Computed values

We ran RPBE molecular dynamics on one impact of a neutral 30 eV Ar atom on graphite (0001) substrate (incident along the normal, aimed at a point 0.1 Å from the middle of the widest gap between the top atoms, on a line that passes 1.32 Å from C at the top and 1.36 Å from C at the top, slab at 0 K) (remark: not checked against measurements; the slab relaxed to another structure in this functional; one trajectory, not a mean) and found that its outgoing kinetic energy of the scattered argon projectile is 2.03 eV and its final-to-initial energy ratio of scattered Ar is 6.8 %.
We ran ωB97M-V//ωB97X-D3(BJ) on gaseous ReO (name: rhenium monoxide) and found that its Re-centred 6s character of the orbital holding the additional electron in the structurally relaxed anion is 82 %, its Re-centred 5d character of the orbital holding the additional electron in the structurally relaxed anion is 11 %, its residual weight of the relaxed anion's extra-electron orbital after projecting out the occupied free-atom shells is 6 % and its root-mean-square orbital radius r_rms of the excess electron (relaxed anion) is 2.0 Å.
We ran r²SCAN on HSE06 geometries on Cu on Ti's site in tetragonal SrTiO3 (I4/mcm) (charge -1, spin 1, about C1 symmetry, nucleus: O with 1 Ti at 1.93 Å, 1 Cu at 1.97 Å and 4 Sr at 2.68 to 2.75 Å, 1.97 Å from the atom with the most spin, mean of 3 alike) (remark: some of the distortion may be the host's own) and found that its e²qQ/h for ¹⁷O is -4.48 MHz and its local spin population from Voronoi analysis is 0.150 electrons.
We ran hybrid DFT (HSE06) on a dangling bond on an In atom bonded to two P and one O, close to the interface of In-terminated InP(001) with Al2O3 (0.3 Å into the InP from interface 2, the lower cation-terminated (001) face of InP against Al2O3) (remark: one site in one model; one charge is only metastable; the defect moves or rebonds away from this site; this method failed its lab check on Si and SiC; includes rebonding) and found that its defect level above the InP VBM for a change of charge from 0 to +1 with atoms frozen in the initial-state geometry is 0.90 eV and its ΔQ (+1/0) is 9.2 amu^½ Å.
We ran DFT (r2SCAN) on the 12 non-hydroxyl O atoms (those within 4 Å of the defect) at interstitial H (charge +1; as a hydroxyl; nearest metals Zn at 2.3 Å, Zn at 2.4 Å, In at 2.4 Å, Zn at 2.4 Å and In at 2.8 Å) in non-crystalline In-Zn oxide of metal composition In:Zn = 1:2 (remark: not checked against measurements; a learned potential made the glass; without the cell's charged background, about 0.2 eV higher per unit of positive charge) and found that its average initial-state O 1s BE shift vs. the same atoms in the defect-free cell is 0.13 eV.
We ran harmonic transition-state theory on rev-vdW-DF2 on the surface step SiFI2(ads) → SiI2(ads) + F(ads) on CsCl-structured RuSi(110) with mixed Ru/Si termination (remark: this method missed its lab check on barriers) and found that its log10 k_fwd (s⁻¹) at 200 °C is -1.7, its log10 k_fwd (s⁻¹) at 300 °C is 0.8, its log10 k_fwd (s⁻¹) at 400 °C is 2.5 and its log10(k_rev/s⁻¹) at 300 °C, per site at unit coverages is 9.9.
We ran HSE06 on r²SCAN geometries on an O atom (bonded to 2 Ga and 2 Zn; 3.75 Å from the defect) at interstitial H (charge -1; as a hydroxyl; nearest metals In at 2.6 Å, In at 2.7 Å, In at 2.8 Å, In at 2.8 Å and Zn at 3.1 Å) in amorphous multicomponent oxide with In, Ga and Zn cations in a mole ratio of 4:2:3 (remark: such values missed their lab check; a learned potential made the glass; it may ionize in a larger cell; metals trap two of the electrons, and in HSE06 such forms are almost never as stable as charge +1; includes a lasting rearrangement of the glass) and found that its ¹⁷O NMR quadrupolar coupling parameter C_Q is -2.53 MHz.
We ran hybrid DFT (HSE06) on t-phase (P42/nmc) Hf0.25Zr0.75O2 with an uncompensated O-vacancy concentration of 1.56% of O sites (stress-free, one quasi-random Zr24Hf8O63 cell) (remark: not checked against measurements) and found that its shortest pseudocubic lattice parameter is 5.068 Å, its pseudocubic lattice parameter bpc, with apc ≤ bpc ≤ cpc is 5.068 Å and its pseudocubic long-axis length is 5.192 Å.
When an O atom (bonded to 3 Ga at 1.87 to 1.99 Å) in amorphous-phase Ga2O3 (defect-free, quenched sample 3) is calculated with LAK on r²SCAN geometries (remark: such values missed their lab check; a learned potential made the glass), the ¹⁷O NMR quadrupolar coupling parameter C_Q is 4.30 MHz.
When the reaction O-H* + HfCp(NMe2)3 → O-Hf(C5H5)(NMe2)2* + HNMe2 (HfCp(NMe2)3 = (cyclopentadienyl)tris(dimethylamido)hafnium) at a full inhibitor layer of acetic acid (bound by AcOH + OH* → C2H3O2* + H2O; 3.4 per nm²) on a-SiO2 with a surface OH coverage of 4.1 per nm² (1.45 nm² cell, gas at 10 Pa) is calculated with transition-state theory on rev-vdW-DF2//r²SCAN+rVV10 (remark: not checked against measurements; an unconfirmed saddle; one patch of a glass that a learned potential made; the slab has a lower form; with estimated vibrations), the log10 of the site-normalized net reaction rate in s⁻¹ at 150 °C, with competing channels neglected is -8.3, the log10 of the site-normalized net reaction rate in s⁻¹ at 250 °C, with competing channels neglected is -7.7 and the log10 of the site-normalized net reaction rate in s⁻¹ at 350 °C, with competing channels neglected is -7.3.
We ran ωB97M-V/SMD//B3LYP-D4 with 12 explicit outer waters and a learned potential's vibrations on the aqueous conversion of [Hf(O2)(OH)4(H2O)]²⁻ (pentagonal bipyramidal, singlet, ligand bound by 2 O) to [Hf(HO2)(OH)5]²⁻ (octahedral, singlet, ligand bound by 1 O, protonated at O) (balanced by liquid water; ligand, in any protonation state: peroxide) (remark: not checked against measurements; unsure by about 10 kJ/mol) and found that its standard Gibbs energy change (ΔG°, 25 °C) is 18.0 kJ mol⁻¹.
We ran optB88-vdW//rev-vdW-DF2 on adsorbed CHNH on Al-terminated Al3Ti(110) (remark: the same calculation in rev-vdW-DF2 missed its lab check) and found that its formation energy (gas-phase references: CH4, NH3, H2) is 1.15 eV.
When the reaction CH4* → CH3* + H* on Si-terminated C54-TiSi2(111) is calculated with harmonic transition-state theory on rev-vdW-DF2 (remark: this method missed its lab check on barriers), the log10 k_fwd (s⁻¹) at 200 °C is -3.8, the log10 k_fwd (s⁻¹) at 300 °C is -1.5, the log10 k_fwd (s⁻¹) at 400 °C is 0.1, the log10(k_rev/s⁻¹) at 300 °C, per site at unit coverages is 2.2 and the log10 of the reaction probability per incident gas molecule at 300 °C is -12.9.
When S substituting for Ge at an extrinsic stacking fault (ESF) on (111) in Ge (Fd-3m, cubic) (charge 0, relative to its site in the bulk) is calculated with PBEsol on rescaled r²SCAN geometries (VASP) (remark: not checked against measurements; the reference site may not be converged; a lower structure may be missing), the segregation energy in a cubic-stacked layer 1.2 Å from the fault centre is -0.130 eV and the site energy at 2.0 Å from the fault center (hexagonal stacking) is -0.117 eV.
When an Hf atom at an interstitial site inside a suspended 1T-HfS2 monolayer is calculated with hybrid DFT (HSE06) (remark: the same atoms are lower as another defect; such values missed their lab check), the (+1/0) CTL above the VBM is 1.84 eV, the (+1/0) CTL below the CBM is 0.35 eV and the (+1/0) transition level referenced to vacuum is -5.22 eV.
We ran r²SCAN on HSE06 geometries on interstitial Ta in monoclinic HfO2 (charge -2, spin 1/2, about C1 symmetry, nucleus: Hf with 7 O at 2.04 to 2.28 Å, 3.5 Å from the atom with the most spin) (remark: hardly checked against measurements for such a metal; this charge is never the stable one; the orbital term is left out, and may be large; the isotropic part lacks core polarization) and found that its ¹⁷⁷Hf isotropic hyperfine parameter a_iso is -11.7 MHz and its ¹⁷⁷Hf dipolar HFC A_dip (A∥ = A_iso + 2A_dip) is -0.45 MHz.
We ran ωB97M-V//ωB97X-D3(BJ) on the gas-phase oxidative addition Rh(MeCp) + NH3 → RhH(MeCp)(NH2) (remark: this method missed its lab check on transition metals' reaction enthalpies) and found that its enthalpy of reaction at 298 K is -109.2 kJ mol⁻¹, its reaction Gibbs energy ΔrG at 100 °C and 1 bar is -48.0 kJ mol⁻¹, its reaction Gibbs energy ΔrG at 200 °C and 1 bar is -31.5 kJ mol⁻¹, its reaction Gibbs energy ΔrG at 300 °C and 1 bar is -15.1 kJ mol⁻¹ and its reaction Gibbs energy ΔrG at 400 °C and 1 bar is 1.1 kJ mol⁻¹.
We ran DFT (r2SCAN) on oxygen vacancy in amorphous In–Ga–O (In:Ga = 2:1) (180-atom sample no. 2) (remark: a learned potential made the glass; not checked against measurements) and found that its arithmetic mean of the locally relaxed energies at all O sites, relative to the lowest-energy form found, at charge +2 is 1.37 eV and its energy standard deviation over every O site, q = +2, local relaxation only is 0.66 eV.
We ran ωB97M-V//ωB97X-D3(BJ) on the gas-phase dissociative ionization e⁻ + Se(OH)(OiPr) → Se(OiPr) + OH⁺ + 2 e⁻ (remark: not checked against measurements) and found that its thermochemical threshold at 0 K is 15.80 eV.
When one Nb adatom on free-standing monolayer 1H-MoS2 with a 21.8° pentagon/heptagon tilt grain boundary (Mo-Mo bonded) (where it lands, in a periodic sheet of 120 atoms) is calculated with HSE06+rVV10 on r²SCAN+rVV10 geometries (remark: the cell has a second, opposite boundary), the highest occupied molecular orbital (HOMO) energy with respect to the vacuum on the atom's side of the sheet is -5.69 eV and the bottom empty electronic level, measured from the vacuum level on the side where the atom sits is -4.93 eV.
We ran HSE06 on r²SCAN geometries on a Zn atom (neighbours O at 1.96, 1.98, 2.01 and 2.02 Å; H at 1.73 Å; nearest metal Zn at 2.81 Å; 1.73 Å from the defect) at interstitial H (charge 0; as H on metal; nearest metals Zn at 1.7 Å, Zn at 1.8 Å, Ga at 2.6 Å, Ga at 3.3 Å and Zn at 3.3 Å) in amorphous InGaZnO4 with a low mass density of 5.53 g cm⁻³ (remark: a learned potential made the glass; the isotropic part lacks core polarization; this form is never the stable one in HSE06) and found that its Fermi contact term a_iso for ⁶⁷Zn is -70.3 MHz, its smallest-magnitude principal value of the ⁶⁷Zn hyperfine tensor is -52.2 MHz, its principal value of A(⁶⁷Zn) with the second-largest magnitude is -71.3 MHz and its ⁶⁷Zn hyperfine coupling Azz (largest-magnitude principal value) is -87.3 MHz.
We ran PBE0-D3(BJ)/SMD//B3LYP-D4 with 12 explicit outer waters on the aqueous equilibrium [Ru(C2H8N2)(H2O)4]³⁺ + C2H8N2 ⇌ [Ru(C2H8N2)2(H2O)2]³⁺ + 2 H2O (ligand, in any protonation state: ethylenediamine) (remark: the same calculation in ωB97M-V/SMD missed its lab check; the method's mean absolute error on like measurements is 2.2 log units; a structure keeps a stray imaginary mode) and found that its log10 K_assoc at T = 25 °C is 17.7.
When gaseous SrS (name: strontium monosulfide) is calculated with ωB97M-V without VV10//ωB97X-D3(BJ) (remark: not checked against measurements), the electronic contribution to the mean static polarizability is 13.5 Å³.
When an O atom (bonded to 2 Ga and 1 Zn; to 1 In, 2 Ga and 1 Zn without the defect; 3.96 Å from the defect) at interstitial H (charge -1; as a hydroxyl; nearest metals Zn at 2.3 Å, Zn at 2.4 Å, In at 2.5 Å, Zn at 2.8 Å and Zn at 3.1 Å) in amorphous multicomponent oxide with In, Ga and Zn cations in a mole ratio of 1:1:2 is calculated with DFT (r2SCAN) (remark: not checked against measurements; a learned potential made the glass; metals trap two of the electrons, and in HSE06 such forms are almost never as stable as charge +1; without the cell's charged background, about 0.2 eV higher per unit of positive charge; with the core hole its sign may differ), the initial-state contribution to the O 1s binding energy shift from the average over O atoms in the defect-free film is 0.23 eV and the initial-state O 1s core-level shift (CLS) from the same atom's binding energy in the pristine structure is -0.36 eV.
When a Sb-on-C substitution in 4H-SiC (4H polytype, hexagonal (h) C site, charge +1, no free-carrier scattering, 1e20 defects/cm³) is calculated with HSE06 (partly with r²SCAN force constants) + T-matrix and Boltzmann transport (remark: the same calculation in r2SCAN missed its lab check on dopants that give free carriers; the defect's scattering is probably a little low; from a small supercell, whose images affect the defect strongly), the mean phonon relaxation rate due to defect scattering at 2 THz is 1.9 ns⁻¹, the mean phonon relaxation rate due to defect scattering at 3 THz is 25 ns⁻¹, the mean phonon relaxation rate due to defect scattering at 4 THz is 620 ns⁻¹, the mean phonon relaxation rate due to defect scattering at 6 THz is 81 ns⁻¹, the mean phonon relaxation rate due to defect scattering at 8 THz is 120 ns⁻¹ and the mean phonon relaxation rate due to defect scattering at 12 THz is 110 ns⁻¹.
When one HCl molecule in amorphous SiCN:H with a hydrogen content of 39 at.% (simulation cell Si36N22C28H54) (at one cell's lowest site, centred 2.37 Å from the nearest atom of the undisturbed glass, closest contact H to N 2.00 Å) is calculated with PBE0-D3(BJ) on r²SCAN+rVV10 geometries (remark: not checked against measurements; the glass is a bond-switching model; for the intact gas, which may also react with the glass), the energy of solution from the gas phase (negative if energetically favourable) is -0.39 eV.
When polar o-ZrO2 with 6.25% of the cations replaced by Ce ((111) film at -2% biaxial strain, one quasi-random Zr30Ce2O64 cell, uniform polarization reversal with the polar and spacer layers swapping roles) is calculated with r²SCAN+rVV10, the mean anion displacement relative to the cations is 0.574 Å and the path-averaged effective charge of an anion is -1.97 e.
We ran r²SCAN on r²SCAN+rVV10 geometries on a free-standing (101) film of 12 cation layers cut from polar orthorhombic (Pca21) ZrO2 (polar axis c, with 1 × (OH⁻ added on the positive face and H⁺ added on the negative face) per 37 Å² cell) (remark: not checked against measurements; sensitive to the arrangement of H) and found that its vacuum level offset ΔE_vac (positive polar face minus negative polar face) is 0.22 eV.
We ran transition-state theory on RPBE-D3(0) on r²SCAN+rVV10 geometries on one He atom on free-standing monolayer h-BN with a ten-atom hole (two fused rings) whose 8 rim atoms each carry one H (the relaxed defect's two sides differ, and one is called the upper) (remark: not checked against measurements; rough, by a factor of ten or more; no tunnelling) and found that its log10 k (through-sheet barrier-crossing rate k in s⁻¹ per opening, from gas at 1 bar, 25 °C) is 8.1 and its log10 k (through-sheet barrier-crossing rate k in s⁻¹ per opening, from gas at 1 bar, 400 °C) is 8.0.
We ran PBE0-D3(BJ) on the gas-phase reaction NbCl4(NMe2) → NbCl4 + NMe2 and found that its d(Nb-N) to the leaving ligand in the reactant is 1.894 Å, its Wiberg-Mayer bond order to the leaving group (total) is 1.25, its relaxed stretching force constant of the bond being broken is 414 N/m, its QTAIM charge of the leaving ligand in the reactant is -0.23 e and its ΔE_elec for dissociation into unrelaxed fragments is 377 kJ mol⁻¹.
When a surface Cu atom (bonded to 9 Cu, and to C and W of the adsorbate; 0.1 Å above the adsorbate-free surface's top heavy atom; one of 2 alike) beside reacted W(CO)6 (split into C5O5W (on Cu) and CO (on Cu)) on clean Cu(111) (coverage 1.14 per nm²) is calculated with PBEsol ΔSCF on r²SCAN+rVV10 geometries (remark: its lab check passed, but had no case like this; other products may be lower), the Cu 2p3/2 core-level binding energy (CLBE, Fermi-level reference, aligned to one measured peak) is 932.75 eV and the Cu 2p3/2 binding energy shift relative to the substrate peak is -0.06 eV.
We ran r²SCAN-D4//ωB97X-D3(BJ) on the gas-phase dissociative ionization e⁻ + GeMe3I → GeMe2I + CH3⁺ + 2 e⁻ (remark: not checked against measurements) and found that its thermochemical threshold at 0 K is 13.20 eV.